First-principles data

α-GaN, defect pair of F incorporated on the N sublattice and the F interstitial, defect charge of +1 by r²SCAN => Bader charge of N (one atom 3.2 Å from the defect's centre) -1.60 e, Bader charge of N (mean over 5 atoms 3.3 Å from the defect's centre) -1.60 e, Bader charge of N (one atom 3.4 Å from the defect's centre) -1.60 e, Bader charge of Ga (one atom 3.7 Å from the defect's centre) 1.64 e, Bader charge of Ga (one atom 3.8 Å from the defect's centre) 1.63 e